formula, system, theory, remark, charge state stable throughout the band gap of Si0.75Ge0.25 [e]
SiO2 on Si0.75Ge0.25(001) strained to Si, "Si dangling bond (backed by two Si and one Ge, a centre of the Pb family) with Al in place of the Si near the interface, 0.9 Å into the Si0.75Ge0.25 from interface 1", r2SCAN meta-GGA, one site in one model; shallow levels aren't counted, 0.00